Simulation summary

Compound, Symmetry, System, Functional, DOS near E_F (about ±0.4 eV) [states/eV per atom]
monoclinic Hf₅Te₈, C2/m, -, r2SCAN-L, 0.487
gamma-AlTi, P4/mmm, "Zr substitutional on Al, 1 of 16 replaced", AM05, 0.928